First-principles data

Mg3NTe2 (space group I4/mmm) / r2SCAN+rVV10 / theoretical band gap 0.00 eV
Ba3Sn4Ge2 (space group P3m1) / r²SCAN / volume 33.3 Å³ per atom
ZrRu2O6 (space group Pmn21, No. 31) / r²SCAN / density 6.39 g/cm³ / energy above competing phases 45 meV/atom / cohesive energy 5.92 eV/atom / states at Fermi level 0.26 per eV per atom
Sr2Nb2O5 (space group P21, No. 4) / r²SCAN / theoretical band gap 0.40 eV
Zn3AlSb3 (space group C2, No. 5) / r2SCAN+rVV10 / volume 25.4 Å³ per atom
Ni2CuSi2 (space group P21/m, No. 11) / r²SCAN / density 6.83 g/cm³ / cohesive energy 4.81 eV/atom / states at Fermi level 0.304 per eV per atom
lithium borocarbide (space group P63/mmc, No. 194) / Slack's formula on r2SCAN's elastic constants / lattice thermal conductivity at 300 K by Slack's formula 86.3 W/(m K)
SrHfSnS5 (space group P21/m) / r²SCAN / formation energy -1.47 eV per atom